Calculated properties

We ran GFN1-xTB (tight binding) on ordered AlP0.8Sb0.2 (space group #44) and found that its Voigt–Reuss–Hill shear modulus is 34.08 GPa, its Hill-averaged Young's modulus is 88.18 GPa, its isotropic Poisson ratio (VRH) is 0.294, its empirically estimated Vickers hardness is 5.146 GPa, its speed of sound (longitudinal, polycrystalline) is 6.366 km/s and its polycrystalline transverse sound velocity is 3.441 km/s.

When ZrV3B8 (space group #191) is calculated with HSE (remark: doubtful: it includes the strain energy of another functional's geometry), the formation energy per atom is -0.85 eV/atom.

When ordered YHf0.75Zr0.25As (space group #12) is calculated with HISS, the calculated band gap is 0.00 eV.

When ordered Pt5Sn0.5Ge0.5 (space group #2) is calculated with GGA-PBEsol, the speed of sound (longitudinal, polycrystalline) is 3.906 km/s, the polycrystalline transverse sound velocity is 1.395 km/s and the Θ_D (elastic) is 189.6 K.

When Sb2S2Se (space group R-3m) (-1.5% biaxial strain in the (0001) plane) is calculated with rVV10, the volume per atom is 25.8 Å3/atom.

We ran PBEsol+DMFT on LuCoPO (space group P4/nmm) (+0.75% biaxial strain in the (001) plane) and found that its largest lasting magnetic moment of any d shell in the paramagnetic regime is 0.267 μ_B, its largest instantaneous d-shell magnetic moment is 1.398 μ_B and its mass enhancement factor is 1.478.

When Pb2CdSnSe4 (space group R3m) (-0.8% uniaxial strain along [0001]) is calculated with HSE, the calculated minimum vertical band gap is 0.633 eV, the strain energy E_s is 0.292 meV/atom and the uniaxial tensile stress (negative in compression) is -0.415 GPa.

When calcium tungstate (CaWO4) (space group #88) is calculated with HSE, the calculated band gap is 5.83 eV.